RbCuThTe3 in Cmcm by r2SCAN+rVV10 shifted to the HSE06 gap → RI at 589 nm (along a) 3.18, refractive index nb at 589 nm 2.84, nc(589 nm) 3.22
C2CrKO6 in R-3 by r2SCAN+U shifted to the HSE06 gap → refractive index for 589 nm light polarised normal to the c axis 1.82, nc(589 nm) 1.57
K2LaAcO4 in P2/m by r2SCAN shifted to the HSE06 gap → refractive index n for 589 nm light polarised normal to (001) 1.80, refractive index nb at 589 nm 1.89, RI at 589 nm (along a) 1.89
Bi2ErNa3Se6 in C2/m by r2SCAN+rVV10 shifted to the HSE06 gap → refractive index n for 589 nm light polarised normal to (001) 2.97, RI at 589 nm (along a) 3.35, refractive index nb at 589 nm 3.36
WMoSe2S2 in P3m1 by r2SCAN+rVV10 shifted to the HSE06 gap → refractive index for 589 nm light polarised normal to the c axis 4.86, nc(589 nm) 3.30
Ga2O14P4Sr in P-1 by r2SCAN shifted to the HSE06 gap → refractive index at 589 nm for light polarized at 26° to a 1.65, n (λ = 589 nm, E at 37° to c) 1.66, refractive index n at 36° from [010] (λ = 589 nm) 1.66
C22H16O in P-1 by r2SCAN+rVV10 shifted to the HSE06 gap → RI at 589 nm (almost normal to the bc plane) 1.69, refractive index n at 10° from [010] (λ = 589 nm) 2.10, n (λ = 589 nm, E at 9° to c) 2.54
F6K2RbSb in R3 by r2SCAN shifted to the HSE06 gap → refractive index for 589 nm light polarised normal to the c axis 1.54, nc(589 nm) 1.50
MgO10V4 in Amm2 by r2SCAN+U shifted to the HSE06 gap → RI at 589 nm (along a) 2.07, refractive index nb at 589 nm 1.99, nc(589 nm) 2.12
BrCs2H in R3m by r2SCAN+rVV10 shifted to the HSE06 gap → refractive index for 589 nm light polarised normal to the c axis 1.69, nc(589 nm) 1.71
K2Fe2NpO6 in Cm by r2SCAN+U shifted to the HSE06 gap → refractive index n for 589 nm light polarised normal to (001) 1.95, refractive index n at 8° from [010] (λ = 589 nm) 2.53, refractive index at 589 nm for light polarized at 8° to a 2.70
Ba2O6PdPt in P-3m1 by r2SCAN shifted to the HSE06 gap → refractive index for 589 nm light polarised normal to the c axis 2.30, nc(589 nm) 2.61
Ag8F6Se in R-3 by r2SCAN shifted to the HSE06 gap → refractive index for 589 nm light polarised normal to the c axis 2.36, nc(589 nm) 2.77
Cu2Fe3O24P6Sb in P1 by r2SCAN+U shifted to the HSE06 gap → n (λ = 589 nm, E at 37° to c) 1.73, refractive index n at 57° from [010] (λ = 589 nm) 1.81, refractive index at 589 nm for light polarized at 29° to a 1.84
DyLi4S8Tm3 in R-3m by r2SCAN shifted to the HSE06 gap → refractive index for 589 nm light polarised normal to the c axis 2.47, nc(589 nm) 2.35
Na3CeU2Se6 in C2/m by r2SCAN+rVV10 shifted to the HSE06 gap → refractive index n at 32° from [010] (λ = 589 nm) 1.94, refractive index at 589 nm for light polarized at 32° to a 1.96, refractive index n for 589 nm light polarised normal to (001) 2.39
Ag2Cs2PaTe4 in C222 by r2SCAN+rVV10 shifted to the HSE06 gap → RI at 589 nm (along a) 2.49, refractive index nb at 589 nm 2.38, nc(589 nm) 2.49
Dy2SbTe6Tl3 in C2/m by r2SCAN+rVV10 shifted to the HSE06 gap → refractive index at 589 nm for light polarized at 25° to a 4.27, n (λ = 589 nm, E at 43° to c) 4.82, refractive index nb at 589 nm 5.12
V7O13 in P1 by r2SCAN+U shifted to the HSE06 gap → n (λ = 589 nm, E at 52° to c) 3.10, refractive index at 589 nm for light polarized at 29° to a 2.86, n (λ = 589 nm, E at 41° to c) 3.17
F8H2Na2Ru in C2/m by r2SCAN shifted to the HSE06 gap → n (λ = 589 nm, E at 32° to c) 1.52, refractive index nb at 589 nm 1.53, refractive index at 589 nm for light polarized at 57° to a 1.53
C15H10CsNO5 in P21 by r2SCAN+rVV10 shifted to the HSE06 gap → refractive index nb at 589 nm 1.57, n (λ = 589 nm, E at 43° to c) 2.02, refractive index at 589 nm for light polarized at 32° to a 2.06
Ca2Mn(AsO4)2·2H2O in P-1 by r2SCAN+U shifted to the HSE06 gap → n (λ = 589 nm, E at 14° to c) 1.73, refractive index at 589 nm for light polarized at 30° to a 1.74, refractive index n at 32° from [010] (λ = 589 nm) 1.74
VNICl3 in P-1 by r2SCAN+U+rVV10 shifted to the HSE06 gap → refractive index at 589 nm for light polarized at 17° to a 2.13, n (λ = 589 nm, E at 43° to c) 2.22, refractive index n at 11° from [010] (λ = 589 nm) 2.98
F6InIr in C2/m by r2SCAN shifted to the HSE06 gap + spin-orbit coupling → refractive index nb at 589 nm 1.61, refractive index at 589 nm for light polarized at 37° to a 1.68, n (λ = 589 nm, E at 49° to c) 1.78
CuEuLuS3 in Cmcm by r2SCAN shifted to the HSE06 gap → RI at 589 nm (along a) 2.53, refractive index nb at 589 nm 2.52, nc(589 nm) 2.55
Th4Cm3O14 in C2/m by r2SCAN shifted to the HSE06 gap → RI at 589 nm (along a) 2.42, refractive index n for 589 nm light polarised normal to (001) 2.48, refractive index nb at 589 nm 2.57
Cl6Cs2PdZn in I4/mmm by r2SCAN+rVV10 shifted to the HSE06 gap → refractive index for 589 nm light polarised normal to the c axis 2.10, nc(589 nm) 2.03
Ca3SnBr8 in R-3m by r2SCAN+rVV10 shifted to the HSE06 gap → refractive index for 589 nm light polarised normal to the c axis 2.01, nc(589 nm) 1.94
As2S4Sr in P1 by r2SCAN+rVV10 shifted to the HSE06 gap → n (λ = 589 nm, E at 17° to c) 2.57, n(589 nm, E nearly ⊥ ac) 2.96, refractive index at 589 nm for light polarized at 15° to a 3.35
ordered RhTeBr0.5Cl0.5 in Cm by r2SCAN+rVV10 shifted to the HSE06 gap → refractive index at 589 nm for light polarized at 57° to a 3.67, refractive index nb at 589 nm 4.12, n (λ = 589 nm, E at 29° to c) 4.93
NiO5Se2 in C2/c by r2SCAN+U shifted to the HSE06 gap → refractive index n for 589 nm light polarised normal to (001) 1.88, refractive index nb at 589 nm 2.09, RI at 589 nm (along a) 2.14
Ba3NaO20Si6Sm3 in Ama2 by r2SCAN shifted to the HSE06 gap → RI at 589 nm (along a) 1.69, refractive index nb at 589 nm 1.70, nc(589 nm) 1.70